DFT results

Sc3HfAl8 (P3m1) was studied in r2SCAN meta-GGA, where its lightness (L*) equals 81, its CIELAB red-green coordinate a* equals 0.00, its CIE b* equals 2 and its chroma in the CIE L*a*b* colour space equals 2.